First-principles data

[DFT (r2SCAN)] Cu substituting for Al at the (211) twin boundary in θ-CuAl2, 2.71 solute atoms per nm² (remark: may include another fault beside the boundary): nearest-neighbour Cu–Al spacing (minimum) = 2.44 Å, shortest Cu–Cu interatomic distance = 2.45 Å, Bader-analysis charge state of the copper solute (negative = electrons gained) = -0.88 e, expansion normal to the boundary relative to the clean boundary = -0.08 Å
[DFT (r2SCAN)] Cu substituting for Al at the Σ3 (112)[1-10] symmetric tilt grain boundary in CsCl-type RuAl, 2.29 solute atoms per nm² (remark: a lower, rearranged form isn't counted): nearest-neighbour Cu–Al spacing (minimum) = 2.52 Å, nearest-neighbour Cu–Ru spacing (minimum) = 2.56 Å, Bader-analysis charge state of the copper solute (negative = electrons gained) = -0.11 e, expansion normal to the boundary relative to the clean boundary = -0.04 Å
[DFT (r2SCAN)] Cu-doped Σ5 (210)[001] symmetric tilt grain boundary in fcc Al, interstitial, 2.8 solute atoms per nm²: nearest-neighbour Cu–Al spacing (minimum) = 2.44 Å, expansion normal to the boundary relative to the clean boundary = 0.24 Å
[DFT (r2SCAN)] Cu substituting for Sc at the Σ5 (310)[001] symmetric tilt grain boundary in L12 Al3Sc, 0.95 solute atoms per nm²: nearest-neighbour Cu–Al spacing (minimum) = 2.47 Å, nearest-neighbour Cu–Sc spacing (minimum) = 2.84 Å, expansion normal to the boundary relative to the clean boundary = 0.01 Å